Calculated properties

formula & space group & case & theory & remark & ΔE$_{sub}$ [eV] \\
\hline
Ta-Nb-W-Mo compound TaNb$_{2}$W$_{4}$Mo & Pmmm & Ti at the Nb position (Ti$_\text{Nb}$), 1 in 8 & r2SCAN & - & 0.09 \\
Cu2GeS3 & Imm2 & Sb substituting for S (next to 3 Cu and 1 Ge), 1 in 15 & r2SCAN & - & 2.07 \\
trimanganese dinitride & I4/mmm & Ag at the Mn position (Ag$_\text{Mn}$) (5-fold site), 1 in 24 & PET-OMat-S (machine-learned potential) & - & 2.50 \\
β-Ga2Se3 & Cc & Bi substituting for Se (site 2 of 3), 1 in 30 & PET-MAD-S 1.6 (machine-learned potential) & - & 2.08 \\
rhombohedral perovskite AlBiO$_{3}$ & - & Na at the Bi position (Na$_\text{Bi}$), 1 in 8 & PET-OMat-S (machine-learned potential) & - & 1.41 \\
Ag2AsS3 & Cm & Te substituting for S (next to 2 Ag and 2 As), 1 in 15 & r2SCAN & doubtful: the cells may differ in a second way, such as a distortion that only some of them made, so their differences needn't come from the stated change & 0.22 \\
nickel(II) dicyanamide & P4$_{2}$/mnm & Ga at the Ni position (Ga$_\text{Ni}$), 1 in 4 & N12 & doubtful: it includes the strain energy of another functional's geometry & -1.77 \\
2H-TaSe2 & P63/mmc & O substituting for Se, 1 in 16 & LDA & doubtful: it includes the strain energy of another functional's geometry & -2.57 \\
Ti-Ta-Co-Cu compound TiTaCo$_{3}$Cu & R3m & Hf at the Ti position (Hf$_\text{Ti}$), 1 in 4 & PBEsol & - & -0.15 \\
Cu2ZnGeTe4 & I-42m & Co substituting for Cu, 1 in 8 & MS1 & doubtful: it includes the strain energy of another functional's geometry & 0.32 \\
gadolinium orthovanadate & I4$_{1}$/amd & Hf at the Gd position (Hf$_\text{Gd}$), 1 in 6 & PBEsol & doubtful & 1.55 \\
PbHg$_{3}$Te$_{4}$ (lead mercury telluride) & P$\bar{4}$3m & Bi at the Pb position (Bi$_\text{Pb}$), 1 in 4 & r2SCAN & doubtful & 0.69 \\
double perovskite strontium aluminum tantalate & Fm$\bar{3}$m & As at the Al position (As$_\text{Al}$), 1 in 4 & PBEsol & - & 6.81 \\
A15 GeMo$_{3}$ & - & Cu at the Ge position (Cu$_\text{Ge}$), 1 in 8 & MACE-MPA-0 (machine-learned potential) & - & 1.03 \\
delafossite AgInO2 & R-3m & Se substituting for In, 1 in 7 & LDA & doubtful: it includes the strain energy of another functional's geometry & 4.22 \\
Sr2CuO3 & Immm & Al substituting for Cu, 1 in 5 & N12 & doubtful: it includes the strain energy of another functional's geometry & -3.58 \\
CdSn2Te3 & I4/mmm & Bi substituting for Sn, 1 in 10 & r2SCAN & - & 0.26 \\
Ti$_{4}$AuInC$_{2}$ (titanium gold indium carbide) & P$\bar{6}$m2 & Al at the In position (Al$_\text{In}$), 1 in 4 & HSE06 & - & -0.13 \\
PbO2 & Pnma & Al substituting for Pb, 1 in 8 & HSE06 & doubtful: it includes the strain energy of another functional's geometry & -2.48 \\
RaPdO$_{2}$ (radium palladium oxide) & Cmcm & P at the O position (P$_\text{O}$), 1 in 16 & r2SCAN & - & 3.11 \\
Zr-Au-Ga compound Zr$_{6}$AuGa & Pm$\bar{3}$ & Al at the Ga position (Al$_\text{Ga}$), 1 in 4 & r2SCAN & - & 0.25 \\
Ti-Ir-Co compound TiIrCo$_{4}$ & F$\bar{4}$3m & Cu at the Co position (Cu$_\text{Co}$), 1 in 16 & AM05 & doubtful: it includes the strain energy of another functional's geometry & 0.42 \\
NaCl-type indium(III) phosphide & - & Al at the In position (Al$_\text{In}$), 1 in 16 & optB88-vdW & doubtful: it includes the strain energy of another functional's geometry & -0.65 \\
NaCrSe2 & R3m & Cl substituting for Se (site 2 of 2), 1 in 14 & r2SCAN & - & -0.23 \\
MgBeSn$_{2}$As$_{4}$ (magnesium beryllium tin arsenide) & I$\bar{4}$ & Sr at the Mg position (Sr$_\text{Mg}$), 1 in 4 & PBEsol & - & 0.49 \\
Sr2Pt4Zn3In & P-4m2 & Tl substituting for In, 1 in 4 & HSE06 & - & 0.81 \\
galena (lead sulphide) & Fm$\bar{3}$m & I at the S position (I$_\text{S}$), 1 in 16 & r2SCAN & doubtful & 1.14 \\
Nb-Fe-Co compound Nb$_{2}$Fe$_{3}$Co & P6$_{3}$/mmc & Cu at the Fe position (Cu$_\text{Fe}$), 1 in 18 & r2SCAN+rVV10 & doubtful: it includes the strain energy of another functional's geometry & 0.44 \\
HfPt4In & P21/m & Fe substituting for Pt (next to 3 Hf, 1 In and 8 Pt), 1 in 16 & PET-OMat-S (machine-learned potential) & - & 1.08 \\
RbAg3Se2 & P-3m1 & Br substituting for Se, 1 in 12 & LDA & doubtful: it includes the strain energy of another functional's geometry & 0.54 \\
dimagnesium titanate & Pbam & vanadium at the Ti position, 1 in 4 & r2SCAN & - & 2.23 \\
Sn6S2SeTe3 & C2/m & Br substituting for Te (site 2 of 2), 1 in 9 & mBEEF & doubtful: it includes the strain energy of another functional's geometry & -0.18 \\